Computed values

Cs$_{3}$LiCuCl$_{5}$ [Pnma] was studied in r²SCAN+rVV10, where its formation enthalpy equals -1.95 eV atom⁻¹. AgSb$_{2}$O$_{6}$ [C2/c] was studied in r²SCAN, where its formation enthalpy equals -1.18 eV atom⁻¹. Within r²SCAN+rVV10, MgHg$_{2}$Se$_{2}$S [Cmc2$_{1}$] is found to have a formation enthalpy of -0.65 eV atom⁻¹. BaAc$_{2}$GeSe$_{2}$ [Pmma] was studied in r²SCAN+rVV10, where its formation enthalpy equals -1.86 eV atom⁻¹. Within r²SCAN, Be$_{4}$PaN$_{4}$ [I4$_{1}$/amd] is found to have a formation enthalpy of -1.19 eV atom⁻¹. MgAl$_{3}$GeN$_{5}$ [Cmc2$_{1}$] was studied in HSEsol, where its formation enthalpy equals -1.22 eV atom⁻¹. Within r²SCAN, Mg$_{3}$AsN [Pnma] is found to have a formation enthalpy of -0.90 eV atom⁻¹. Within HSE, InGaSbAs [Pca2$_{1}$] is found to have a formation enthalpy of -0.28 eV atom⁻¹. Cu$_{2}$FeS$_{3}$ [Imm2] was studied in r²SCAN, where its formation enthalpy equals -0.44 eV atom⁻¹. Cu$_{3}$PSe$_{4}$ [Pmn2$_{1}$] was studied in HSE, where its formation enthalpy equals -0.28 eV atom⁻¹. Ba6SrNi2W3O18 [P-3m1] was studied in r²SCAN, where its formation enthalpy equals -2.73 eV atom⁻¹. Within r²SCAN, Pt4CuB2 [P-3m1, no. 164] is found to have a formation enthalpy of -0.16 eV atom⁻¹.